Simulation summary

DFT-LDA run on Cs2TlCl5 (space group I4mm), -0.75% uniaxial strain along [110] finished: me* = 0.45 m₀
HSE12 run on CaCd2S3 (space group C2/m), on the lattice of CaMg2S3 finished: me* = 0.41 m₀
r2SCAN meta-GGA run on BaSrCl4 (space group P4/mmm), +2.4% biaxial strain in the (110) plane finished: me* = 0.53 m₀
rVV10 run on C4H8N2O2Se (space group P-1), +1% biaxial strain in the (010) plane, other dimensions held (remark: doubtful) finished: me* = 3.45 m₀
DFT (PBEsol) run on AgC2N3 (space group Pnma), +3% biaxial strain in the (001) plane (remark: doubtful) finished: me* = 0.65 m₀
WC run on Sc₂S₂Se (space group #71), under +3% shear between [001] and [100] finished: me* = 0.46 m₀
rev-vdW-DF2 run on N (space group #194), +2% biaxial strain parallel to (0001) finished: me* = 1.90 m₀
rev-vdW-DF2 run on Au₂CaGeS₂Se₂ (space group #5), +2.4% biaxial strain parallel to (100) finished: me* = 0.33 m₀
HSE06 hybrid DFT run on ScHgCsF₆ (space group #149), constrained to the CsHgGaF₆ lattice finished: me* = 0.85 m₀
BEEF-vdW run on CoKC₄O₄ (space group #82) (remark: doubtful) finished: me* = 4.27 m₀
optPBE-vdW run on K2Mg2SbBi (space group I-4m2) finished: me* = 0.10 m₀
WC run on ZnScInO₄ (space group #160), +1% biaxial strain parallel to (0001) finished: me* = 0.25 m₀
TASK run on HfAg₂SeO₆ (space group #225) finished: me* = 0.46 m₀
r2SCAN meta-GGA run on Cu₄KRbCl₄I₂ (space group #6), +4.5% biaxial (100) strain at constant perpendicular cell length finished: me* = 0.40 m₀
r2SCAN+D3(BJ) run on C₂H₈ClN₅O (space group #2), -4.5% axial strain along [001] at fixed cross-section (remark: doubtful) finished: me* = 4.69 m₀
rVV10 run on C2H7N3S2 (space group P-1) finished: me* = 1.65 m₀
DFT (PBEsol) run on Cd5S4Se (space group R3m), -1% biaxial strain in the (0001) plane finished: me* = 0.09 m₀
HSE06+D3 run on C₇H₆FN₃O₄S₂ (space group #1), +2.4% biaxial (001) strain at constant perpendicular cell length (remark: doubtful) finished: me* = 7.19 m₀
r2SCAN+D3(BJ)-ATM run on CBr₃F₃Ge (space group #12), constrained to the CCl₃F₃Ge lattice finished: me* = 1.43 m₀
WC run on AlNaS₂ (space group #166), constrained to the AgAlS₂ lattice finished: me* = 0.26 m₀
r2SCAN meta-GGA run on scheelite ZrGeO₄, -0.5% biaxial strain parallel to (001) finished: me* = 1.00 m₀
GLLB-SC run on Cd₈Mg₂S₆TeSe₃ (space group #6), at 2 gigapascals finished: me* = 0.17 m₀
r2SCAN meta-GGA run on CsKIn2F6 (space group R3), +0.8% biaxial strain in the (10-10) plane (remark: doubtful) finished: me* = 0.91 m₀
r2SCAN+D3(BJ) run on C₂₈H₁₂F₄N₄O₂S₂ (space group #2), at 4 gigapascals (remark: doubtful: two programs disagree under rVV10) finished: me* = 1.23 m₀